At the r²SCAN+rVV10 with HSE06 band edges level, Tm(10-10)/PrSF(001) (remark: this method failed a lab check: a barrier's change between two metals on one substrate; 4f levels left out) shows an electron injection barrier of -0.325 eV and a hole injection barrier of 2.40 eV.